Q: What does PBEsol give for a SrTiO₃–SrHfO₃ perovskite superlattice with (110) orientation (period of 2 + 2 cation planes, relaxed to zero stress) (remark: not checked against measurements)?
A: The ΔEf w.r.t. 0.5 SrTiO₃ + 0.5 SrHfO₃ (both perovskite) is 69.5 meV per formula unit.